DFT results

r²SCAN+rVV10 run on w-GaN:Sc with Sc at 41.7% of cation sites, filling adjacent (0001) cation layers successively, fully relaxed Ga28Sc20N48 supercell, single-domain (remark: this method missed its lab check) finished: d33 = 6.8 pm/V, d31 = -3.0 pm/V, d15 = -5.5 pm/V, film piezoelectric modulus d33,f under substrate clamping, along c = 4.15 pm/V
PBEsol run on hexagonal wurtzite Al0.67Sc0.33N having Ca on 6.25% of its cation sites and compensating vacancies on 2.08% of its N sites, zero stress, one Al29Sc16Ca3N47 special quasirandom structure (SQS), single-domain (remark: the same calculation in r2SCAN+rVV10 missed its lab check) finished: d33 = 29.8 pm/V, d31 = -11.2 pm/V, d15 = -3.8 pm/V, film piezoelectric modulus d33,f under substrate clamping, along c = 14.74 pm/V
LDA run on polar orthorhombic (Pca21) HfO2 with Al on 6.25% of the cation sites, Ce on 3.12% of the cation sites and compensating vacancies on 1.56% of the O sites, stress-free, one quasi-random Hf29Al2CeO63 cell, single domain, axis 1 the long one and 3 along the polarization as counted from fluorite (remark: not checked against measurements) finished: d33 = -3.6 pm/V, d31 = -0.8 pm/V, d32 = -2.4 pm/V, d15 = -1.0 pm/V, d24 = 9.7 pm/V, film piezoelectric modulus d33,f under substrate clamping, along c = -4.64 pm/V
r²SCAN+rVV10 run on wurtzite AlN doped with Zr (12.5% of cation sites), charge-compensated by cation vacancies (4.17% of cation sites), zero stress, one Al40Zr6N48 special quasirandom structure (SQS), single-domain (remark: this method missed its lab check) finished: d33 = 11.9 pm/V, d31 = -4.0 pm/V, d15 = -2.5 pm/V, film piezoelectric modulus d33,f under substrate clamping, along c = 8.58 pm/V